Computed values

| Compound | Space group | Case | Functional | Remark | log₁₀ D*(Na) (value or upper bound, 600 K, 2% Na vacancies, uMLIP MD) [cm²/s] |
|---|---|---|---|---|---|
| Na₂Mn(SO₄)F₂ | C2/c | element: Na, temperature: 600, vacancies: 2 | PET-OMat, by classical dynamics | perhaps an upper limit | -6.08 |